{"formula": "cubic Na₂CaZnF₆", "sg": "Fm3̄m, No. 225", "xc": "PBEsol+D3", "CBM effective mass [m_0]": 0.56}
{"formula": "tetragonal Y₆ZnHg₃In₂", "sg": "I4mm, No. 107", "xc": "r2SCAN", "ρ [g cm⁻³]": 7.792, "average nearest-neighbour interatomic distance [Å]": 3.185, "length of lattice vector a [Å]": 5.172, "lattice constant c [Å]": 22.79, "Zn–neighbour distance averaged over the 14 closest atoms [Å]": 3.380, "Hg–neighbour distance averaged over the 14 closest atoms [Å]": 3.404}